{"formula": "IrRu", "sg": "Pmma, orthorhombic", "case": "(001) facet, 14.1 Å thin film", "xc": "HISS", "DOS near E_F (about ±0.2 eV) [states/eV per atom]": 0.727}
{"formula": "CsCaMnCl6", "sg": "C2", "case": "(100) surface, 3.5 Å film", "xc": "LDA", "magnetization M [μ_B/atom]": 0.44}
{"formula": "Sc3Zn4Si2", "sg": "P-62m", "xc": "r2SCAN+D3(BJ)-ATM", "DOS near E_F (about ±0.2 eV) [states/eV per atom]": 0.335}
{"formula": "NiCuLaGe2", "sg": "P4/nmm, tetragonal", "xc": "r2SCAN", "E_form [eV/atom]": -0.67}
{"formula": "InAgGeS4", "sg": "I-4, tetragonal", "case": "P_S, on 1 of 20 sublattice sites", "xc": "r2SCAN", "net spin magnetic moment per cell [μ_B]": 1, "maximum atom-resolved spin moment [μ_B]": 0.404}
{"formula": "Ge", "sg": "P-3m1, trigonal", "xc": "r2SCAN", "remark": "doubtful: the cell may not be fully relaxed", "a [Å]": 3.988, "c [Å]": 6.589}
{"formula": "CuCo4Ta", "sg": "F-43m, cubic", "case": "Fe_Cu, on 1 of 4 sublattice sites", "xc": "PBEsol", "substitution energy E_sub [eV]": -0.10}
{"formula": "PdBaGe", "sg": "P213, cubic", "case": "(001) facet, 6.7 Å thin film", "xc": "r2SCAN", "work function φ [eV]": 3.06}
{"formula": "GaTlF6", "sg": "R-3, rhombohedral", "case": "Si_Ga, on 1 of 4 sublattice sites", "xc": "DD-PBE0", "theoretical E_gap (HOMO-LUMO) [eV]": 0.000}
{"formula": "Mo16Nb2C9", "sg": "Cm, monoclinic", "case": "dopants on mutually distant sites", "xc": "r2SCAN+rVV10", "DOS near E_F (about ±0.4 eV) [states/eV per atom]": 0.572, "pairwise interaction energy ΔE_int (positive = repulsive) [eV]": -0.003}
{"formula": "RbCl2", "sg": "I4/mmm", "xc": "HSE06", "theoretical largest energy gap near the Fermi level [eV]": 3.550, "theoretical E_gap (HOMO-LUMO) [eV]": 3.550}
{"formula": "InRhRuHf", "sg": "F-43m, cubic", "case": "neutral Rh_Hf, 32-atom host supercell, chemical potentials taken from the elemental phases", "xc": "HSE06", "remark": "doubtful: it includes the strain energy of another functional's geometry", "formation energy E_f [eV]": 3.52}